Q: What does r²SCAN give for an interstitial Ge in phosphosilicate glass, one P to every eight Si (in the +2 charge state, mean over the most stable site of each cell) (remark: this method missed its lab check; the glass is a bond-switching model)?
A: The nearest-neighbour distance from Ge is 1.77 angstrom.

Q: What does r²SCAN give for Ge substituting for C at the 30° Shockley partial in C (Fd-3m) (Burgers vector 1/6⟨112⟩, line along ⟨110⟩, glide plane (111), core structure: glide set, with its core atoms paired along the line, one defect per 10.1 Å of line)?
A: The shortest interatomic distance to Ge at the core in charge state 0 is 1.76 angstrom, the Löwdin atomic charge of Ge at the dislocation core (defect charge state 0) is 1.02 e, the distance r from the core center, most stable site, charge state 0 is 1.8 angstrom and the excess Voronoi volume, in the undecorated dislocation core, of the lowest-energy site for defect charge 0 is 8.4 %.